Calculated properties

We ran r²SCAN on the BiCu3S3 (001) surface [P212121] (terminated by Cu over S) and found that its outward relaxation of surface Cu atoms relative to the slab center is -1.23 Å.

We ran r²SCAN on the (001) surface of Y2NiIr4Si3 [P-4m2] (ending in Si over 2 Ir and, on the other side, ending in Y over Ir) and found that its mean surface excess energy per unit area is 1.88 J/m2 and its tensile surface stress averaged over both faces and all in-plane directions is 1.3 N/m.

When the PtGaTaO6 (100) surface [P42nm] (terminated by 3 O over PtGaTa, from the bulk band edges) is calculated with r²SCAN, the conduction band minimum below the vacuum level is 6.2 eV.

When the silicon-titanium pair (Si(Ga)–Ti(Ga)) in beta-gallium oxide [C2/m] is calculated with PBE0, the E(2+/+) - E_VBM is 3.62 eV.